First-principles data

Ga<sub>4</sub>Al<sub>2</sub>N<sub>5</sub>Sb [P3m1, No. 156] by DFT (PBE) -> volumetric mass density 5.120 g cm⁻³, average nearest-neighbour interatomic distance 2.007 Å, cell parameter a 3.176 Å, unit-cell edge length c 19.48 Å, mean bond length between the Sb site and its 4 nearest neighbours 3.068 Å